First-principles data

We ran DFT-PBEsol on Ba2SrAu (P4/mmm) and found that its elastic constant C13 is 10.86 GPa, its elastic constant C33 is 26.08 GPa, its elastic constant C44 is 9.46 GPa, its Drude plasma energy (mean over directions) is 2.827 eV, its Drude plasma energy (in the basal plane) is 2.912 eV and its Drude plasma energy (along c) is 2.648 eV.
When CuAl2AsSe2 (I-4m2) is calculated with DFT-PBEsol, the elastic constant C13 is 58.35 GPa, the elastic constant C33 is 99.46 GPa, the elastic constant C44 is 41.04 GPa, the Poisson's ratio (Hill average) is 0.310, the longitudinal speed of sound in a polycrystal is 5.089 km/s and the transverse speed of sound in a polycrystal is 2.671 km/s.